Computed values

Formula & Symmetry & Case & Theory & Result \\
\hline
cubic titanium(IV) sulfide & No. 227 & Ni on the Ti site ($\mathrm{Ni_{Ti}}$), site fraction 1/16 & DFT-PBEsol & unit cell dimension a 9.596 Å; average distance from the dopant site to its 6 nearest neighbors 2.280 Å; lattice volume change on a per-atom basis -0.671 % \\
TiHfSiGeO$_8$ & No. 44 & - & SCAN & formation energy -2.92 eV/atom \\